First-principles data

At the DFT (PBE) level, an atomically thin sheet of Sn3SiS8 shows an E_vac − E_CBM of 5.4 eV.

At the DFT (PBEsol) level, GaAlSbP (space group P3m1) (remark: doubtful: the cell and its end members may not have kept one structure) shows a ΔH_mix relative to GaAlP2 (P3m1) and GaAlSb2 (P3m1) of 119.0 meV per atom.

According to DFT (PBE), neutral oxygen at an interstitial site (O_i) in WZ InAs (As-rich limit, 36-atom supercell) (remark: doubtful: it includes the strain energy of another functional's geometry) has a formation energy of -0.4 eV.

According to DFT (PBEsol), SnTiHfSiO8 (space group I-4m2, no. 119) (remark: doubtful: the cell and its end members may not have kept one structure) has a ΔH_mix relative to Hf2SnSiO8 (I-4m2) and Ti2SnSiO8 (I-4m2) of -16.50 meV per atom.

At the RPBE level, the (101) surface of Zr2Si (space group I4/mcm, no. 140) (4.1 Å slab) shows a workfunction of 2.9 eV.

At the r2SCAN meta-GGA level, Bi substituting for Sn in SnGeO4 (space group I-4m2) (1 in 5) (remark: doubtful) shows a total spin moment per cell of 0.969 μB.

According to DFT (PBEsol), sulfur substituting for nitrogen (SN) in Ti2CN (space group R-3m, no. 166) (1-in-7 replacement) has a substitution energy E_sub of 2.3 eV.

At the rVV10 level, a sheet of 2H-NbS2 (space group P63/mmc) (2 layers) shows a cleaving energy of 0.5 J/m².

At the DFT-LDA level, AlIn2BP4 (space group Cm, no. 8) (remark: doubtful: it includes the strain energy of another functional's geometry) shows a formation energy from the elements of -0.1 eV/atom.

At the DFT (PBEsol) level, WZrN2 (space group P3, no. 143) shows a unit cell dimension a of 5.213 Å and a c-axis lattice parameter of 5.836 Å.

Experimentally, CdSe (F-43m) has a band gap of 1.7 eV (zincblende, 300 K). According to r2SCAN meta-GGA, zinc-blende CdSe (space group F-43m) has a calculated band gap of 1.0 eV.

According to DFT (PBEsol), the (110) surface of zinc-blende CdO (7.2 Å slab) has an E_vac − E_CBM of 5.2 eV.

At the DFT (PBEsol) level, Al4Cu3Ni (space group P4/mmm, no. 123) shows a unit cell dimension a of 2.935 Å and a c-axis lattice parameter of 11.67 Å.

In experiments on CdF2 (fluorite, Fm-3m), the electron affinity is 4 eV (single crystal, photoemission yield). At the DFT (PBE) level, the (111) surface of cubic CdF2 (15.9 Å slab) shows an E_vac − E_CBM of 5.3 eV.

According to r2SCAN meta-GGA, a neutral phosphorus monovacancy (VP) (site 1 of 7) in Al6GaP7 (space group Cm, no. 8) (vs. pure elements, 42 atoms/cell) has a formation energy of 4.8 eV.

According to DFT (PBEsol), a neutral Ca vacancy in CaSeO4 (space group I41/a) (24-atom cell) has a total spin moment per cell of 2 μB and a largest single-site spin moment (m_max) of 0.196 μB.

At the SevenNet-l3i5 (machine-learned potential) level, a neutral O vacancy (site 1 of 4) in Sn2GeSiO8 (space group Cmm2) (24-atom cell, from the pure elements) shows a formation energy of 4.0 eV.

According to DFT (PBEsol), a neutral Se vacancy in a sheet of GaSe (64-atom cell) has an E_vac − E_CBM of 4.5 eV.

According to PET-MAD-S 1.6 (machine-learned potential), SnSi3GeC3 (space group Cm, no. 8) has a transverse elastic wave velocity in the polycrystal of 4.572 km/s and a Θ_D (elastic) of 623.7 K.

According to DFT (PBE), In2GaSb3 (space group I-4m2) has a polycrystalline shear modulus in the Voigt-Reuss-Hill approximation of 20.90 GPa, a Hill-averaged Young's modulus of 53.16 GPa, an elastic tensor component C11 of 69.62 GPa, an elastic tensor component C12 of 17.54 GPa, an elastic tensor component C13 of 29.15 GPa and an elastic tensor component C33 of 58.41 GPa.

At the revPBE level, a (110)-oriented film of FeN (~9 Å thick, outermost Fe replaced by Ni) shows a density of states N(E) averaged over approximately E_F ± 0.2 eV of 0.701 states/eV per atom.

At the HSE06 hybrid DFT level, the (010) surface of KScBr4 (space group Cmmm) (10.6 Å film) shows a calculated band gap of 3.9 eV.

At the SevenNet-l3i5 (machine-learned potential) level, a neutral hafnium monovacancy (VHf) (site 2 of 2) in TiHf3C4 (space group R-3m, no. 166) (vs. pure elements, 32 atoms/cell) shows a formation energy of 8.2 eV.

At the HSEsol level, MoSeTe (space group Pmn21, no. 31) shows a calculated band gap of 0.2 eV.